Computed values

dried amorphous SiO2, with strained, exposed Si and 1.4 free OH per nm², C atom (in CH3; bonded to 3 H, and to Si of the surface) of reacted GaMe3 (split into C2H6Ga (on O) and CH3 (on Si)), coverage 0.69 per nm²
functional: r2SCAN+rVV10
remark: one small patch, and a learned potential made the glass; the surface is metastable, as it has a lower form; other products may be lower
length of the C–H bond: 1.09 Å
bond length between adsorbate C and surface Si: 1.84 Å
height z (z = 0 at the top heavy atom of the adsorbate-free surface): 0.1 Å